Relaxed structures from a DFT study of V on Al's site at the threading screw (c-type) dislocation in AlN (P63mc)

They can include metastable forms and reference structures, such as a clean host or a free molecule. Learned potentials proposed many of the starting structures, and made any amorphous part.

The defect in the dipole's cell (Al335N336V, net moment 2 μB), relaxed in r2SCAN:
672
Lattice="17.0646 -18.8737 2.4891 20.2065 18.8737 -2.4891 0 0 9.9566" pbc="T T T"
N 26.643 11.684 -1.416
N 17.38 11.669 -1.337
N 15.851 14.319 -1.336
N 20.46 11.691 -1.208
N 23.552 11.693 -1.235
N 18.911 14.402 -1.103
Al 14.231 9.887 -1.028
N 22.005 14.403 -1.049
Al 26.67 9.882 -0.871
Al 15.802 7.221 -0.827
Al 17.353 9.881 -0.769
Al 15.799 12.536 -0.832
N 20.446 17.107 -0.793
Al 25.117 7.189 -0.744
Al 20.454 9.886 -0.656
Al 23.561 9.887 -0.69
Al 25.117 12.579 -0.674
Al 17.35 4.503 -0.558
Al 18.902 7.188 -0.649
Al 22.01 7.188 -0.622
Al 18.899 12.581 -0.627
Al 22.007 12.583 -0.574
Al 20.456 4.495 -0.467
Al 23.574 4.49 -0.52
Al 17.336 15.261 -0.517
Al 20.45 15.275 -0.389
Al 18.906 1.808 -0.232
Al 22.02 1.804 -0.223
N 34.375 1.812 -0.233
N 4.912 4.506 -0.107
N 31.218 1.865 0.031
Al 1.799 0.884 0.093
Al 4.895 0.883 0.091
Al 35.959 0.88 0.147
N 7.979 4.613 0.095
Al 14.12 -0.921 0.199
N 9.333 2.074 0.172
N 32.839 4.524 0.227
Al 26.562 -0.936 0.29
Al 7.938 0.928 0.25
Al 32.777 0.91 0.286
N 9.598 7.204 0.399
Al 15.77 -3.578 0.495
Al 25.077 -3.601 0.521
Al 6.452 3.596 0.481
N 11.155 9.889 0.539
N 11.067 -4.498 0.602
N 11.159 4.502 0.586
N 29.784 -4.509 0.651
Al 29.672 -1.524 0.74
Al 11.064 1.5 0.672
N 29.718 4.505 0.693
Al 12.667 -3.525 0.825
Al 7.978 6.348 0.806
N 12.71 7.203 0.756
Al 26.598 -6.354 0.886
Al 28.068 -3.789 0.934
Al 31.32 3.536 0.916
Al 9.447 3.771 0.881
N 28.19 7.192 0.885
N 14.259 9.899 0.873
N 12.874 1.961 1.037
N 26.634 9.877 1.029
N 7.977 -4.484 1.057
N 31.486 -1.968 1.111
N 26.625 4.485 1.129
N 14.283 4.553 1.094
N 15.818 7.21 1.073
N 17.363 9.9 1.13
N 15.809 12.602 1.063
Al 11.132 -6.281 1.181
N 9.56 -1.736 1.223
Al 11.119 6.303 1.164
N 25.085 7.186 1.152
N 20.452 9.894 1.245
N 23.543 9.895 1.21
N 25.09 12.596 1.228
Al 9.573 -8.986 1.323
Al 29.739 -6.301 1.262
N 4.899 -4.475 1.347
N 28.204 1.74 1.27
N 17.348 4.473 1.342
Al 29.783 6.285 1.288
N 18.903 7.182 1.251
N 21.997 7.183 1.28
Al 12.674 8.998 1.313
N 18.906 12.607 1.272
N 21.997 12.602 1.325
N 20.446 4.472 1.434
N 23.545 4.474 1.383
N 17.348 15.313 1.373
Al 9.564 -3.617 1.513
N 6.426 -1.774 1.529
Al 28.222 8.983 1.47
Al 14.221 11.693 1.464
N 20.446 15.304 1.509
Al 8.016 -6.299 1.553
Al 31.331 -3.694 1.627
N 34.397 -1.754 1.641
N 15.771 1.748 1.578
N 25.07 1.772 1.568
Al 28.213 3.615 1.578
Al 12.705 3.681 1.556
Al 14.237 6.344 1.572
Al 26.664 6.296 1.641
Al 15.787 9.007 1.616
N 3.346 -1.769 1.67
N 18.883 1.767 1.669
N 21.988 1.768 1.678
Al 25.106 8.982 1.719
Al 17.336 11.692 1.742
Al 26.652 11.652 1.667
Al 15.746 14.403 1.723
Al 17.336 6.296 1.81
Al 18.893 8.989 1.797
Al 22.001 8.988 1.834
Al 23.553 11.683 1.842
Al 6.466 -3.609 1.917
Al 15.774 3.606 1.912
Al 20.446 6.291 1.911
Al 23.555 6.291 1.861
Al 20.444 11.686 1.869
N 17.304 -0.93 1.991
N 20.425 -0.925 1.981
N 23.524 -0.933 2.015
N 1.792 0.924 1.994
N 4.897 0.93 1.997
N 35.944 0.928 2.041
Al 25.11 3.606 1.963
Al 18.878 14.383 1.974
Al 21.997 14.378 2.028
Al 3.355 -3.601 2.077
N 14.096 -0.976 2.119
N 7.943 0.942 2.115
Al 18.886 3.6 2.073
Al 21.998 3.599 2.089
Al 7.879 -0.885 2.225
N 26.554 -0.943 2.151
Al 10.668 -0.715 2.204
Al 29.331 0.736 2.241
Al 14.139 0.946 2.186
N 32.746 0.942 2.215
N 18.865 -14.376 2.335
N 18.872 -3.611 2.26
N 21.985 -3.614 2.277
Al 32.752 -0.988 2.254
Al 4.889 -0.911 2.338
Al 17.318 0.91 2.335
Al 26.527 0.883 2.265
Al 20.429 17.069 2.277
N 15.745 -14.372 2.432
N 20.429 -6.296 2.439
N 15.753 -3.617 2.39
N 25.094 -3.625 2.426
Al 1.793 -0.91 2.379
Al 35.948 -0.913 2.382
Al 20.432 0.909 2.368
Al 23.529 0.907 2.357
N 10.973 1.001 2.434
N 6.471 3.621 2.387
N 17.315 -11.686 2.518
N 20.425 -11.68 2.486
N 18.873 -8.989 2.521
N 17.319 -6.298 2.493
N 23.543 -6.306 2.534
N 29.553 -0.989 2.47
N 23.521 -11.649 2.604
N 15.768 -8.998 2.635
N 21.979 -8.98 2.553
N 14.204 -11.669 2.699
N 25.098 -8.999 2.732
N 14.209 -6.336 2.693
N 12.638 -3.679 2.73
Al 15.743 -1.767 2.728
Al 18.87 -1.781 2.665
Al 21.975 -1.784 2.682
Al 3.348 1.781 2.677
N 9.552 3.698 2.74
N 8.024 6.327 2.706
N 26.643 -6.332 2.786
N 28.169 -3.706 2.791
Al 25.05 -1.79 2.808
Al 6.432 1.786 2.775
Al 34.385 1.759 2.797
N 31.289 3.671 2.822
Al 17.316 -15.295 2.881
Al 20.419 -15.296 2.857
N 12.643 -8.987 2.89
Al 20.428 -4.479 2.913
Al 18.875 -12.597 3.035
N 11.078 -11.673 3.003
Al 17.329 -4.477 2.968
Al 23.528 -4.488 2.998
Al 9.491 1.852 3.046
Al 4.905 4.485 2.968
Al 14.212 -15.293 3.055
Al 15.774 -12.594 3.141
Al 21.969 -12.588 3.08
Al 17.333 -9.897 3.147
Al 20.426 -9.888 3.108
Al 18.881 -7.184 3.072
Al 21.974 -7.179 3.098
N 11.084 -6.299 3.083
Al 28.083 -1.862 3.068
N 11.16 6.279 3.065
Al 23.513 -9.873 3.222
N 9.534 -8.987 3.222
Al 15.791 -7.202 3.196
N 29.774 -6.282 3.163
Al 14.243 -4.535 3.177
Al 7.976 4.524 3.226
N 29.738 6.3 3.19
N 12.711 8.975 3.213
Al 14.232 -9.885 3.33
Al 25.067 -7.202 3.277
Al 26.598 -4.528 3.285
Al 12.726 -1.956 3.316
Al 32.892 4.535 3.264
Al 12.674 -12.576 3.388
N 9.422 -3.723 3.382
Al 31.381 1.946 3.407
N 28.192 8.99 3.37
N 14.265 11.681 3.362
Al 26.633 -9.878 3.471
Al 12.68 -7.198 3.48
N 7.955 -6.328 3.454
N 31.299 -3.552 3.498
N 12.673 3.526 3.454
N 28.083 3.707 3.454
N 14.252 6.274 3.466
N 26.613 6.325 3.542
Al 9.566 7.194 3.47
N 15.81 8.98 3.514
Al 11.123 -9.891 3.628
Al 28.185 -7.189 3.578
N 25.082 8.993 3.62
Al 11.126 9.892 3.619
N 17.365 11.687 3.638
N 26.635 11.671 3.568
N 15.83 14.403 3.611
Al 11.1 -4.51 3.668
Al 11.075 4.498 3.683
N 17.35 6.27 3.709
N 18.906 8.978 3.696
N 21.998 8.983 3.735
N 23.548 11.699 3.743
Al 9.567 -7.206 3.84
Al 29.71 -4.488 3.753
N 6.425 -3.576 3.827
N 10.961 -1.373 3.799
N 15.79 3.563 3.803
Al 29.75 4.509 3.757
N 20.447 6.273 3.811
N 23.538 6.276 3.764
Al 12.665 7.193 3.845
N 20.455 11.692 3.77
N 29.624 1.327 3.878
N 25.078 3.573 3.873
N 18.907 14.402 3.877
N 22.007 14.405 3.929
N 3.335 -3.572 3.976
N 18.889 3.572 3.972
N 21.986 3.571 3.989
Al 28.217 7.203 3.955
Al 14.227 9.89 3.951
N 7.899 -0.868 4.072
N 14.131 0.867 4.101
N 26.552 0.861 4.116
Al 14.201 4.489 4.148
Al 15.778 7.193 4.149
Al 26.662 9.877 4.111
Al 15.787 12.587 4.119
Al 7.965 -4.593 4.173
Al 9.284 -2.054 4.206
N 4.874 -0.877 4.237
N 32.721 -0.884 4.197
N 17.314 0.877 4.228
Al 26.617 4.582 4.24
Al 25.093 7.215 4.236
Al 17.339 9.886 4.203
N 20.463 17.108 4.179
V 30.89 -1.586 4.305
N 1.783 -0.879 4.278
N 35.933 -0.875 4.274
N 20.43 0.879 4.266
N 23.522 0.873 4.257
Al 12.469 1.769 4.259
Al 27.94 2.033 4.267
Al 18.887 7.188 4.326
Al 20.446 9.887 4.322
Al 23.552 9.896 4.289
Al 25.116 12.582 4.304
Al 4.897 -4.503 4.426
Al 17.318 4.494 4.417
Al 21.996 7.192 4.358
Al 18.894 12.582 4.351
Al 22.004 12.586 4.404
Al 20.437 4.496 4.51
Al 23.544 4.499 4.461
Al 17.341 15.271 4.456
N 15.809 -1.823 4.624
N 18.899 -1.81 4.564
N 22.014 -1.811 4.583
N 3.374 1.808 4.577
Al 15.713 1.803 4.598
Al 20.454 15.275 4.585
Al 6.427 -1.808 4.665
N 25.156 -1.814 4.711
Al 34.337 -1.807 4.658
N 6.513 1.808 4.676
Al 18.867 1.806 4.739
Al 25.072 1.802 4.7
N 34.437 1.826 4.695
N 17.309 -15.263 4.781
N 20.423 -15.263 4.758
N 20.446 -4.498 4.814
Al 3.339 -1.808 4.754
Al 21.982 1.805 4.761
N 18.876 -12.579 4.936
N 17.335 -4.505 4.867
N 23.569 -4.503 4.902
N 28.348 -1.864 4.929
N 9.694 1.856 4.903
N 4.936 4.497 4.871
N 14.191 -15.263 4.951
N 15.76 -12.576 5.04
N 21.985 -12.571 4.981
N 17.329 -9.896 5.047
N 20.436 -9.884 5.009
N 18.886 -7.194 4.972
N 21.997 -7.188 4.999
N 23.543 -9.876 5.122
N 15.789 -7.225 5.095
N 14.268 -4.612 5.073
N 12.914 -2.071 5.149
Al 17.353 -0.882 5.063
Al 20.451 -0.885 5.059
Al 23.568 -0.884 5.101
Al 1.814 0.884 5.071
Al 4.93 0.88 5.08
Al 35.987 0.883 5.112
N 8.056 4.514 5.117
Al 17.306 -17.093 5.185
N 14.211 -9.875 5.229
N 25.111 -7.204 5.174
N 26.689 -4.519 5.176
Al 14.309 -0.926 5.225
Al 26.771 -0.93 5.218
Al 8.124 0.922 5.18
N 31.544 2.081 5.247
N 32.909 4.619 5.161
N 12.652 -12.538 5.279
Al 18.894 -3.578 5.339
Al 32.945 0.944 5.332
Al 18.871 -14.396 5.412
N 26.67 -9.888 5.37
N 12.65 -7.203 5.382
Al 21.998 -3.581 5.354
N 9.611 7.192 5.368
Al 15.769 -14.397 5.509
N 11.092 -9.886 5.529
N 28.239 -7.199 5.477
Al 20.437 -6.277 5.518
Al 15.795 -3.594 5.456
Al 25.106 -3.584 5.517
Al 6.476 3.579 5.475
N 11.158 9.88 5.518
Al 17.332 -11.697 5.595
Al 20.426 -11.688 5.564
Al 18.884 -8.986 5.598
Al 21.978 -8.976 5.633
Al 17.343 -6.285 5.567
Al 23.54 -6.28 5.617
N 11.089 -4.499 5.567
Al 11.184 -1.497 5.65
N 11.179 4.499 5.577
Al 23.513 -11.671 5.691
Al 15.798 -9 5.715
N 9.538 -7.198 5.741
N 29.816 -4.489 5.654
Al 29.82 1.511 5.75
N 29.731 4.506 5.659
N 12.707 7.189 5.742
Al 14.236 -11.673 5.771
Al 25.082 -8.988 5.811
Al 14.27 -6.346 5.786
Al 9.579 3.528 5.802
Al 8.018 6.293 5.777
N 14.262 9.881 5.85
Al 26.643 -6.295 5.858
Al 12.8 -3.768 5.859
Al 28.212 -3.528 5.86
N 28.187 7.209 5.856
Al 12.68 -8.992 5.968
N 9.373 -1.958 6.018
Al 31.444 3.781 5.954
N 14.27 4.485 6.03
N 15.813 7.187 6.045
N 26.644 9.901 6.011
N 15.845 12.544 6.02
Al 11.125 -11.678 6.088
Al 11.13 -6.299 6.147
N 7.965 -4.549 6.078
N 28.012 1.958 6.081
N 26.61 4.552 6.145
N 25.08 7.21 6.136
N 17.37 9.875 6.102
Al 29.742 -6.273 6.249
N 12.687 1.738 6.197
Al 11.116 6.283 6.154
N 18.906 7.176 6.227
N 20.456 9.891 6.223
N 23.545 9.904 6.189
N 25.103 12.608 6.204
Al 9.574 -8.99 6.298
N 4.898 -4.469 6.326
N 17.349 4.475 6.32
Al 29.778 6.306 6.257
N 21.998 7.183 6.259
Al 12.676 8.986 6.29
N 18.917 12.596 6.252
N 22.006 12.604 6.304
N 31.358 -1.665 6.353
N 20.45 4.47 6.412
N 23.547 4.471 6.361
Al 28.228 8.998 6.449
Al 14.238 11.67 6.432
N 17.382 15.302 6.365
Al 9.543 -3.677 6.538
Al 31.317 -3.57 6.539
N 15.82 1.775 6.502
Al 12.683 3.619 6.487
Al 14.232 6.299 6.525
N 20.469 15.303 6.485
Al 8.01 -6.339 6.556
N 34.446 -1.763 6.561
N 6.475 -1.746 6.562
N 25.115 1.745 6.597
N 18.901 1.769 6.64
Al 28.185 3.681 6.613
Al 26.658 6.341 6.642
Al 15.788 8.987 6.588
Al 26.676 11.687 6.645
N 3.363 -1.766 6.655
N 22.006 1.765 6.662
Al 25.11 9.003 6.702
Al 17.359 11.655 6.719
Al 15.842 14.284 6.72
Al 17.338 6.294 6.788
Al 23.559 6.293 6.84
Al 18.901 8.978 6.774
Al 22.006 8.988 6.812
Al 20.457 11.681 6.848
Al 23.565 11.691 6.821
Al 6.473 -3.604 6.896
Al 15.781 3.61 6.89
Al 25.117 3.602 6.943
Al 20.45 6.289 6.889
N 17.35 -0.93 6.968
N 20.455 -0.925 6.959
N 23.577 -0.934 6.996
N 1.818 0.925 6.971
N 4.941 0.931 6.975
N 35.984 0.935 7.018
Al 18.892 3.6 7.048
Al 18.911 14.372 6.953
Al 22.017 14.379 7.006
N 17.322 -17.062 7.084
Al 3.36 -3.598 7.058
N 26.789 -0.984 7.136
N 14.304 -0.94 7.09
N 8.149 0.977 7.1
Al 22.004 3.597 7.07
N 18.889 -3.611 7.239
Al 8.108 -0.944 7.168
Al 11.576 0.721 7.179
Al 14.367 0.887 7.199
Al 26.737 0.935 7.213
N 32.938 0.957 7.191
N 18.879 -14.377 7.313
N 22.003 -3.615 7.254
Al 4.928 -0.909 7.32
Al 32.997 -0.879 7.283
Al 30.249 -0.645 7.325
Al 17.357 0.912 7.309
Al 20.452 0.909 7.346
Al 23.565 0.906 7.342
Al 20.473 17.066 7.263
N 15.767 -14.364 7.409
N 20.439 -6.298 7.418
N 15.777 -3.62 7.362
N 25.121 -3.623 7.411
N 11.275 -0.996 7.41
Al 1.813 -0.909 7.357
Al 35.989 -0.908 7.355
N 6.492 3.617 7.371
N 17.326 -11.682 7.495
N 20.436 -11.684 7.465
N 18.881 -8.99 7.499
N 21.99 -8.988 7.532
N 17.33 -6.3 7.468
N 23.553 -6.304 7.516
N 29.891 1.064 7.547
N 23.546 -11.679 7.588
N 15.777 -8.988 7.614
Al 18.899 -1.781 7.646
N 14.226 -11.639 7.671
N 25.104 -9.006 7.708
N 14.225 -6.323 7.686
N 26.661 -6.342 7.747
N 12.696 -3.694 7.719
Al 15.816 -1.784 7.749
Al 22.007 -1.785 7.657
Al 25.136 -1.774 7.742
Al 3.374 1.781 7.651
Al 6.503 1.768 7.71
N 9.608 3.68 7.707
N 8.036 6.335 7.668
Al 20.434 -15.297 7.835
N 28.236 -3.683 7.766
Al 34.461 1.795 7.824
N 31.346 3.717 7.814
Al 17.33 -15.294 7.859
N 12.648 -8.978 7.868
Al 17.343 -4.483 7.942
Al 20.442 -4.48 7.891
Al 4.916 4.477 7.95
Al 14.234 -15.273 8.018
Al 18.883 -12.597 8.014
N 11.09 -11.66 7.991
Al 18.889 -7.185 8.05
N 11.089 -6.274 8.048
Al 23.544 -4.482 7.98
Al 12.756 -1.848 8.022
Al 15.785 -12.584 8.115
Al 21.981 -12.597 8.062
Al 17.34 -9.894 8.126
Al 20.432 -9.891 8.087
Al 21.983 -7.183 8.076
N 29.784 -6.305 8.15
Al 31.41 1.883 8.134
N 11.163 6.299 8.056
Al 23.526 -9.89 8.198
N 9.539 -8.967 8.2
Al 15.803 -7.196 8.183
Al 25.078 -7.206 8.246
Al 14.272 -4.519 8.205
Al 26.631 -4.54 8.214
Al 8.003 4.536 8.155
N 29.74 6.288 8.156
N 12.713 8.983 8.19
Al 14.242 -9.866 8.31
Al 28.154 -1.961 8.347
Al 9.52 1.957 8.295
Al 32.925 4.536 8.294
N 28.196 8.982 8.349
N 14.269 11.672 8.334
Al 12.712 -12.521 8.373
Al 26.636 -9.891 8.447
N 31.448 -3.716 8.421
N 9.575 -3.521 8.436
N 12.825 3.724 8.357
N 14.292 6.328 8.426
Al 12.684 -7.186 8.453
N 7.996 -6.27 8.451
N 28.223 3.535 8.508
N 26.649 6.277 8.537
Al 9.567 7.195 8.453
N 15.822 8.993 8.49
Al 11.126 -9.875 8.609
Al 28.19 -7.198 8.559
Al 11.146 4.511 8.643
N 25.096 8.981 8.6
Al 11.122 9.882 8.596
Al 11.173 -4.493 8.665
Al 29.779 -4.513 8.708
N 17.365 6.277 8.691
N 23.552 6.269 8.739
N 18.916 8.973 8.676
N 22.005 8.98 8.713
Al 9.584 -7.185 8.831
N 6.458 -3.561 8.787
N 11.284 1.375 8.776
N 15.822 3.576 8.8
N 25.108 3.561 8.835
Al 29.817 4.506 8.757
N 20.459 6.271 8.789
Al 12.681 7.205 8.812
N 29.903 -1.361 8.869
N 18.912 3.572 8.948
Al 28.232 7.192 8.944
N 3.358 -3.571 8.957
N 14.346 0.869 9.046
N 22.008 3.57 8.969
Al 8.047 -4.485 9.131
N 8.117 -0.865 9.084
N 32.974 -0.865 9.133
N 26.758 0.86 9.126
Al 14.282 4.594 9.146
Al 9.78 -1.765 9.242
N 4.934 -0.875 9.213
N 17.371 0.878 9.209
N 20.46 0.879 9.245
N 23.577 0.874 9.235
Al 12.961 2.055 9.182
Al 26.691 4.487 9.201
Al 31.588 -2.054 9.255
N 1.817 -0.879 9.256
N 35.998 -0.876 9.255
Al 28.429 1.76 9.269
Al 4.93 -4.491 9.401
N 18.869 -1.808 9.547
Al 6.535 -1.801 9.581
N 21.982 -1.814 9.555
N 25.066 -1.83 9.636
N 3.348 1.811 9.551
N 6.437 1.824 9.606
Al 15.819 1.809 9.638
Al 25.176 1.798 9.62
N 20.436 -15.263 9.734
Al 3.381 -1.806 9.725
N 15.731 -1.807 9.651
Al 34.451 -1.811 9.7
N 17.323 -15.259 9.76
N 17.309 -4.497 9.845
N 20.429 -4.498 9.792
N 14.215 -15.246 9.923
N 18.878 -12.576 9.914
N 23.54 -4.512 9.88
N 12.549 -1.855 9.88
N 15.766 -12.566 10.016
N 21.988 -12.578 9.961
N 17.322 -9.885 10.026
N 20.431 -9.885 9.988
N 18.874 -7.19 9.951
N 21.984 -7.192 9.975
Al 20.429 -0.885 10.037
N 23.535 -9.885 10.095
N 15.765 -7.194 10.08
N 25.083 -7.236 10.145
N 26.6 -4.628 10.108
N 14.189 -4.513 10.095
Al 17.315 -0.88 10.052
Al 23.524 -0.887 10.066
Al 17.333 -17.09 10.166
N 14.209 -9.867 10.209
N 27.946 -2.094 10.179
N 12.668 -12.538 10.272
N 26.665 -9.891 10.349
Al 18.876 -3.577 10.316
Al 21.979 -3.581 10.333
Al 18.882 -14.394 10.391
N 12.636 -7.192 10.352
Al 15.784 -14.384 10.486
Al 20.428 -11.689 10.542
N 11.091 -9.882 10.507
N 28.222 -7.211 10.463
Al 20.428 -6.276 10.495
Al 17.334 -11.688 10.574
Al 18.881 -8.982 10.577
Al 21.973 -8.979 10.609
Al 17.331 -6.276 10.55
Al 23.526 -6.289 10.589
Al 23.517 -11.677 10.661
Al 15.788 -8.982 10.695
N 9.541 -7.19 10.728
Al 14.245 -11.664 10.759
Al 25.069 -9.006 10.788
Al 14.229 -6.291 10.758
Al 12.677 -8.981 10.946
Al 11.127 -11.677 11.061
N 17.3 -17.063 12.067
